{"formula": "GaN", "case": "F–H complex (F_N–H_i), charge +1, C1 symmetry, local vibrational mode: the highest of 4", "xc": "PBEsol at r2SCAN's lattice", "ω_harm (72-site cell, 1 k-point) [1/cm]": 1846}
{"formula": "a-InGaO (In:Ga = 1:2)", "case": "Ga atom (bonded to 5 O at 1.88 to 2.11 Å), quenched, defect-free, sample ID 2", "xc": "r2SCAN with semicore states", "remark": "such values missed their lab check; a learned potential made the glass", "⁷¹Ga quadrupolar coupling constant C_Q [MHz]": 22.9}
{"formula": "amorphous Si3N4 with 4.3 NH2 and 4.3 NH per nm²", "case": "reaction N-H* + MoO2Cl2 → N-MoO2Cl* + HCl at a full inhibitor layer of CF3C2H4SH (bound by CF3C2H4SH + NH2* → C3H4SF3* + NH3; 3.4 per nm²), 1.16 nm² cell", "xc": "rev-vdW-DF2//r2SCAN+rVV10", "remark": "not checked against measurements; its edge-sharing tetrahedra may be unusually reactive; one patch of a glass that a learned potential made; the slab has a lower form", "energy of the adsorbed products relative to the separated reactants [eV]": 0.84}
{"formula": "non-crystalline As2Se3", "case": "reaction As-As + H2O → As-OH + H-As of one molecule with one As-As bond, at one 2.55 Å bond picked as typical, with the attacked As bonded to 2 Se and 1 As, and the leaving As to 2 Se and 1 As at angles of 101° and 103° to the bond", "xc": "transition-state theory on r2SCAN+rVV10", "remark": "not checked against measurements; a learned potential made the glass; may be several orders of magnitude too high; the attacked bond doesn't fully break; no tunnelling or back reaction", "log10 rate coefficient (s⁻¹, molecule already at the bond, 25 °C)": -28.5, "log10 of the reaction rate per bond in s⁻¹ at 25 °C, in equilibrium with the gas at 1 bar": -28.5}
{"formula": "methylated amorphous SiO2 with 2.8 Si-CH3/nm² and 1.4 OH/nm² (model of SiOCH)", "case": "reaction CHO2* + H2 → HCOOH + H* at a full inhibitor layer of HCOOH (bound by HCOOH + OH* → CHO2* + H2O; 1.4 per nm²), 1.45 nm² slab cell, gas phase at 10 Pa", "xc": "transition-state theory on HSE06-D3(BJ)//r2SCAN+rVV10", "remark": "r2SCAN+rVV10 missed its lab check on layers' densities and losses; one patch of a glass that a learned potential made; the loss may only thin the layer; the slab may have a lower form", "log10 of the net turnover frequency in s⁻¹ at 150 °C, neglecting competing reactions": -19.3, "log10 of the net turnover frequency in s⁻¹ at 250 °C, neglecting competing reactions": -15.2, "log10 of the net turnover frequency in s⁻¹ at 350 °C, neglecting competing reactions": -12.5, "log10 of the net turnover frequency in s⁻¹ at 450 °C, neglecting competing reactions": -10.5}
{"formula": "cyclo[C(CHCH2)CHCHCHCH]* → cyclo[C(CCH2)CHCHCHCH]* + H* on Ni-terminated δ-Ni2Si(100) (axes b < a < c)", "xc": "rev-vdW-DF2", "dTS(C-H), breaking bond [Å]": 1.96, "ν‡ (magnitude of the imaginary frequency, fixed slab) [1/cm]": 404, "net Bader charge of the adsorbate at the transition state [e]": -0.58, "E_ZPE(TS) − E_ZPE(IS) [eV]": -0.17}
{"formula": "isolated slab with 8 metal-atom layers built from bulk ferroelectric Pca21 Hf0.5Zr0.5O2 in the (011) orientation", "case": "polar axis c, Hf and Zr in alternate planes, at +1.5% biaxial strain, bare, faces named by its polarization as cut", "xc": "r2SCAN+rVV10", "remark": "not checked against measurements; the film left that phase as it relaxed, and what it became depends on the search", "cation interlayer distance d_7,8, counted from the positive polar face [Å]": 1.080}
{"formula": "the reaction Pt(cod)* → Pt(cyclo[CH2CH2CHCHCH2CHCHCH])* + H* on Si-terminated PtSi(011) (axes b < a < c)", "case": "cod: 1,5-cyclooctadiene", "xc": "rev-vdW-DF2", "dTS(C-H), breaking bond [Å]": 1.59, "ν‡ (magnitude of the imaginary frequency, fixed slab) [1/cm]": 747, "net Bader charge of the adsorbate at the transition state [e]": -1.01, "E_ZPE(TS) − E_ZPE(IS) [eV]": -0.19}